crystal	case	method	remark	O K-edge XAS peak cross-section (1st of 2 peaks) [Mb]	O K-edge absorption cross section at the 2nd of 2 peaks [Mb]
a-InGaO (In:Ga = 1:2)	O atom (neighbours Ga at 2.03 Å (which has 5 O), In at 2.08 Å (5 O), In at 2.11 Å (6 O), Ga at 2.12 Å (6 O)), defect-free, melt-quenched sample 2, broadened by 1 eV, energy scale aligned to the experimental peak of ZnO	r2SCAN with a full core hole	not checked against measurements; a learned potential made the glass	0.85	0.90